Computed values

evGW@r2SCAN run on B3P2N [P3m1] finished: calculated VBM–CBM gap = 1.54 eV
HSEsol run on Ag₃MgPd₂ [P6/mmm] finished: calculated VBM–CBM gap = 0.00 eV
HISS run on InAl3Sb2As2 [Amm2] finished: calculated VBM–CBM gap = 1.24 eV
HSE06 run on Sr4O2IBr3 [Cm] finished: calculated VBM–CBM gap = 4.67 eV